DFT results

Task: estimate the r²SCAN+rVV10 result for monoclinic ZrO₂, space group P21/c, doped with gadolinium (6.25% of cation sites) and containing 1.56% compensating oxygen vacancies (epitaxially strained to the (111) plane of the polar phase at +3% biaxial strain, in its own lowest-energy orientation, single Zr₃₀Gd₂O₆₃ SQS).
Answer: average QTAIM atomic charge of Gd 2.20 e, average QTAIM atomic charge of Zr 2.67 e and average QTAIM atomic charge of O -1.34 e

Task: estimate the r²SCAN+rVV10 result for the reaction O-H* + Ru(tmm)(CO)3 → O-Ru(CO)3(tmm·H)* (Ru(tmm)(CO)3 = tricarbonyl(trimethylenemethane)ruthenium) at a full inhibitor layer of butanethiol (bound by BuSH + OH* → C4H9S* + H2O; 3.1 per nm²), less one molecule per cell, on non-crystalline Ta₂O₅ with 4.7 surface OH groups per square nanometer (in-plane cell area 1.27 nm²) (remark: an unconfirmed saddle; one patch of a glass that a learned potential made; the slab has a lower form).
Answer: Bader atomic charge of the O atom taking part in the reaction, at the transition state -1.24 e, Bader atomic charge of the H atom taking part in the reaction, at the transition state 0.36 e, Bader atomic charge of the Ru atom taking part in the reaction, at the transition state 0.94 e and Bader atomic charge of the C atom taking part in the reaction, at the transition state -0.28 e

Task: estimate the optB88-vdW//rev-vdW-DF2 result for SiCl₃I* dissociation to SiCl₂I* + Cl* on the NiSi(111) surface exposing both Ni and Si (remark: not checked against measurements).
Answer: reaction energy at infinite separation of the adsorbed species -1.57 eV

Q: What does PBE0-D3(BJ)//ωB97X-D3(BJ) give for the gas-phase dissociative ionization e⁻ + C2F5CH2OH → CF3CF2CH2O⁺ (rearranged) + H + 2 e⁻ (parent molecule: 2,2,3,3,3-pentafluoro-1-propanol)?
A: The E_th (thermochemical, 0 K) is 12.23 eV.

Q: What does ωB97M-V without VV10//ωB97X-D3(BJ) give for gaseous GaCl2(OH) (name: dichloro(hydroxo)gallium)?
A: The total dipole moment is 1.35 D.

Task: estimate the B2GP-PLYP-D3(BJ)//ωB97X-D3(BJ) result for the WOF + F⁻ channel of DEA to gaseous WOF₂ (remark: not checked against measurements).
Answer: E_th (thermochemical, 0 K) 2.85 eV

Task: estimate the TASK on r²SCAN geometries result for Ge (Fd-3m) doped with 0.463 at.% substitutional Bi (2.0×10²⁰ cm⁻³) (neutral dopants on a regular lattice, r2SCAN cell of the dopant-free crystal, SOC off, L valley used for the CBM) (remark: not checked against measurements; the sampled k-points may miss some valleys).
Answer: E_F − E_C (undoped host with the same number of electrons in jellium) 0.200 eV

Task: estimate the r²SCAN-D4/SMD//B3LYP-D4 result for aqueous-phase scission of the silicon–oxygen bond in Si(OH)₂F-OSi(OH)₃ (a molecular model for SiO₂) by the H₂PO₄⁻ ion (with 3 extra explicit water molecules and 1 M etchant, via an associative route) (remark: this method missed its lab check).
Answer: free energy of the pre-reaction complex with respect to the isolated reactants at 25 °C -30.7 kJ/mol, free energy of the Si–O bond-forming transition state TS1 relative to the isolated reactants at 25 °C 5.1 kJ/mol, Gibbs free energy of the intermediate (adduct) relative to the separated reactants at 25 °C -4.0 kJ/mol, Gibbs free energy of TS2 (Si–O bond cleavage with H transfer) relative to the separated reactants at 25 °C 23.5 kJ/mol and ΔG of the product complex vs. separated reactants (25 °C) -7.8 kJ/mol

Task: estimate the harmonic transition-state theory on rev-vdW-DF2 result for the surface step TaBr₅* + SiCl₃* → TaBr₄* + SiBrCl₃* on the silicon-terminated (10-12) face of TaSi₂ (remark: this method missed its lab check on barriers; the surface itself rearranges; the barrier may be far too high, as the path may not begin at the reactant's lowest pose; only an estimate, as no saddle converged).
Answer: common logarithm of the rate constant of the forward reaction in s⁻¹ per site, at 200 °C and unit coverages 2.2, common logarithm of the rate constant of the forward reaction in s⁻¹ per site, at 300 °C and unit coverages 4.1, common logarithm of the rate constant of the forward reaction in s⁻¹ per site, at 400 °C and unit coverages 5.4 and log10 of the reverse rate constant in s⁻¹ at 300 °C, per site at unit coverages 6.8

Q: What does DFT (r2SCAN) give for a H atom occupying a Sb lattice site in AlSb (charge state -2, H relaxed off-center, resembling an interstitial–vacancy pair) (remark: rough, as an atom is too loosely held to be harmonic)?
A: The minimum principal value of the onsite force-constant tensor Φ_ii of the hydrogen atom is 0.8 eV/Å², the on-site force constant of H along the intermediate principal axis is 0.9 eV/Å² and the maximum principal value of the onsite force-constant tensor Φ_ii of the hydrogen atom is 10.5 eV/Å².

Q: What does optB88-vdW//rev-vdW-DF2 give for the reaction MoOCl4* + H* → MoOCl3* + HCl* on Mo(110) (remark: this method puts whole depositions too far uphill)?
A: The reaction energy at infinite separation of the adsorbed species is 1.40 eV.

Q: What does transition-state theory on r²SCAN+rVV10 give for the reaction SiH4(g) → SiH3* + H* (dissociative adsorption) at the two atoms of the upper terrace's last dimer (bare Si and bare Si) on clean stepped Si(001)-2×1 with rebonded SB steps (in-plane supercell area 4.73 nm²) (remark: this method missed its lab check on barriers; the steps were kept buckled, though a level form with spins is lower in some methods)?
A: The log10 of the number of barrier crossings per second per free site from the gas at 1 Torr, 400 °C is 2.9, the log10 of the number of barrier crossings per second per free site from the gas at 1 Torr, 600 °C is 2.9, the log10 of the number of barrier crossings per second per free site from the gas at 1 Torr, 800 °C is 3.0, the log10 of the number of barrier crossings per second per free site from the gas at 1 Torr, 1000 °C is 3.1, the common logarithm of the rate constant in s⁻¹ for the adsorbed reactant to cross the barrier at 400 °C is 8.8 and the common logarithm of the rate constant in s⁻¹ for the adsorbed reactant to cross the barrier at 600 °C is 9.5.

Q: What does r²SCAN-D4//ωB97X-D3(BJ) give for the gas-phase ion-pair formation e⁻ + Rh(thd)(CO)2 → Rh(thd)(CO)⁻ + CO⁺ + e⁻ (thd: 2,2,6,6-tetramethyl-3,5-heptanedionato) (remark: not checked against measurements)?
A: The E_th (thermochemical, 0 K) is 14.63 eV.

Q: What does scalar-relativistic r²SCAN give for a pair of neutral Co and Re atoms in vacuum (classical trajectories on the repulsive branch of the lowest potential curve found, Co impinging on stationary Re, laboratory impact energy) (remark: not checked against measurements)?
A: The nuclear stopping cross-section S_n(E) at E = 132 eV is 189 eV Å², the nuclear stopping cross-section S_n(E) at E = 395 eV is 379 eV Å², the nuclear stopping cross-section S_n(E) at E = 1316 eV is 747 eV Å² and the nuclear stopping cross-section S_n(E) at E = 3949 eV is 1260 eV Å².

Task: estimate the harmonic transition-state theory on rev-vdW-DF2 result for SiF₂I* -> SiF₂* + I* on RhSi(011) with the MnP structure, Si-terminated, in the b < a < c setting (remark: this method missed its lab check on barriers; the saddle has no imaginary mode on a rigid slab).
Answer: log10 k_fwd (s⁻¹) at 200 °C 12.2, log10 k_fwd (s⁻¹) at 300 °C 12.2, log10 k_fwd (s⁻¹) at 400 °C 12.2 and log10 of the reverse rate constant in s⁻¹ at 300 °C, per site at unit coverages 8.1

Q: What does r²SCAN+rVV10 give for an inhibitor layer of trichloro(propyl)silane (bound by Si(nPr)Cl3 + H* → SiC3H7Cl2* + HCl) on non-crystalline Al₂O₃ with 7.2 surface OH groups per square nanometer (surface cell area 1.11 nm², 0.9 molecules nm⁻²) (remark: one patch of a glass that a learned potential made; the slab has a lower form)?
A: The absolute energy of the slab's highest occupied level (vs. vacuum) is -6.82 eV and the vacuum-referenced conduction band minimum (CBM) of the slab is -2.24 eV.

Q: What does r²SCAN ΔSCF on r²SCAN+rVV10 geometries give for a C atom (in C5H13O2Si; bonded to 2 H and 2 C) of the adsorbed product of the step N-H* + Si(nPr)(OMe)3 → N-Si(nPr)(OMe)2* + MeOH on NH₂/NH-terminated β-Si₃N₄(0001) with 6.0 NH₂ nm⁻² and 6.0 NH nm⁻² (adsorption density 0.67 nm⁻²) (remark: its lab check passed, but had no case like this; the product may have lower forms)?
A: The C 1s BE (vs. E_vac of the adsorbate-free surface, one-point calibration to experiment) is 289.24 eV.

Task: estimate the hybrid DFT (HSE06) result for a Ni atom occupying an Al lattice site in AlN (charge-state-specific ground-state geometry) (remark: not checked against measurements).
Answer: formation energy change ΔE_form at the VBM for defect charge -2 and a -1.5% hydrostatic change in cell volume 113 meV, formation energy change ΔE_form at the VBM for defect charge -2 and a +1.5% hydrostatic change in cell volume -116 meV, E_form(ε_biax = -2%) − E_form(ε_biax = 0), (001) plane, q = -2, E_F = E_V 559 meV, E_form(ε_biax = +2%) − E_form(ε_biax = 0), (001) plane, q = -2, E_F = E_V -653 meV, E_form(ε = -1%) − E_form(ε = 0), uniaxial σ ∥ [100], q = -2, E_F = E_V, lowest-energy orientation 109 meV and E_form(ε = +1%) − E_form(ε = 0), uniaxial σ ∥ [100], q = -2, E_F = E_V, lowest-energy orientation -126 meV

When TiO2 (Pbca) is measured, the formation enthalpy is -941.8 kJ/mol (brookite, 298 K).
Task: estimate the r²SCAN+rVV10//rev-vdW-DF2 result for brookite TiO2 [Pbca] (remark: not checked against measurements).
Answer: enthalpy of formation -3.4 eV atom⁻¹

Task: estimate the r²SCAN+rVV10 result for free-standing h-BN monolayer with one hexagonal ring removed and its 6 rim atoms each terminated with one H, plus one Cs adatom (at its adsorption site).
Answer: electrons lost by Cs according to Bader charge analysis 0.24 e, Hirshfeld spin population of Cs, N↑ − N↓ 0.69 μ_B, net spin magnetization 1 μ_B and nearest-neighbour Cs–N distance 3.44 Å

Task: estimate the r²SCAN ΔSCF on r²SCAN+rVV10 geometries result for a surface Rh atom (bonded to 9 Rh, and to S of the adsorbate; 0.1 Å above the adsorbate-free surface's top heavy atom; one of 3 alike) beside reacted SOCl2 (split into OS (on Rh) and 2 × Cl (on Rh)) on clean Rh(111) surface (adsorption density 1.01 nm⁻²) (remark: other products may be lower).
Answer: binding energy E_b of the rhodium 3d5/2 level with respect to the Fermi energy after calibration to one experimental line 307.03 eV, XPS chemical shift of Rh 3d5/2 from the substrate component -0.19 eV, initial-state contribution to the Rh 3d5/2 core-level shift relative to the substrate peak -0.41 eV and Rh 3d5/2 core-level shift from the substrate line (final-state part only) 0.22 eV

Q: What does rev-vdW-DF2 give for the reaction Si2H6* + I* → SiH3SiH2* + HI* on Si-terminated ZrSi2(021) (axes c < a < b) (remark: this method missed its lab check; a pose with a barely broken bond is lower; the path may rise further; only an estimate, as no saddle converged)?
A: The reaction barrier referenced to the separately adsorbed reactants is 0.98 eV.

Q: What does scalar-relativistic CCSD(T) give for a pair of neutral He and V atoms in vacuum (zero of energy at infinitely separated atoms, lowest electronic state obtained) (remark: not checked against measurements)?
A: The energy relative to the separated atoms at R = 0.7 Å is 47.74 eV, the energy relative to the separated atoms at R = 0.8 Å is 30.88 eV, the energy relative to the separated atoms at R = 0.9 Å is 19.96 eV, the energy relative to the separated atoms at R = 1 Å is 12.77 eV, the energy relative to the separated atoms at R = 1.1 Å is 8.084 eV and the energy relative to the separated atoms at R = 1.2 Å is 5.104 eV.

Task: estimate the DFT (LDA) result for GaN:Zn,O (layered hexagonal, planarity enforced, Zn = 4.17% of cations, O = 4.17% of anions) (fully relaxed, single Ga₄₆Zn₂N₄₆O₂ SQS) (remark: not checked against measurements).
Answer: unit-cell parameter a 3.281 Å and cell length c 4.674 Å